Calculated properties

We ran vdW-DF-cx on a neutral vacant oxygen site (site 4 of 4) in Hf$_{3}$GeO$_{8}$ (P2/m, monoclinic) (relative to the pure elements, supercell of 24 atoms) (remark: doubtful: it includes the strain energy of another functional's geometry) and found that its formation energy is 7.23 eV. We ran LDA on neutral tin on the germanium site (next to 6 Se) in ordered Sn$_{0.5}$Ge$_{0.5}$S$_{0.75}$Se$_{1.25}$ (P3m1, trigonal) (relative to the pure elements, supercell of 36 atoms) and found that its formation energy is -0.47 eV. We ran MS-B86bl on a neutral vacant silver site in CaAg$_{2}$Zn$_{2}$ (I4/mmm, tetragonal) (relative to the pure elements, supercell of 25 atoms) (remark: doubtful: it includes the strain energy of another functional's geometry) and found that its formation energy is 0.84 eV. When a neutral vacant boron site (site 3 of 3) in PuOsB$_{4}$ (Cmmm, orthorhombic) (relative to the pure elements, supercell of 24 atoms) is calculated with MACE-MPA-0 (machine-learned potential) (remark: not the ground state), the formation energy is 1.26 eV.